Q: What does r2SCAN+rVV10 give for rhombohedral PuNCl (space group R-3m)?
A: The site moments (Pu) is 3.65 μB and the site moments (N) is -0.23 μB.

Q: What does r2SCAN+rVV10 give for monoclinic Rb2AcUSe4 (space group P2/m)?
A: The site moments (U) is 2.72 μB.

Q: What does r2SCAN+U give for orthorhombic CaNi2(O2)(PO4)2 (space group Fddd)?
A: The site moments (Ni) is 1.57 μB.

Task: estimate the DFT-r2SCAN result for hexagonal YCo5 (space group P6/mmm).
Answer: site moments (Y) -0.23 μB

Q: What does r2SCAN+U give for monoclinic PbCuIrO5 (space group C2/m)?
A: The site moments (Cu) is 0.59 μB.

Q: What does DFT-r2SCAN give for PuNF (space group P4/nmm)?
A: The site moments (Pu) is 3.69 μB.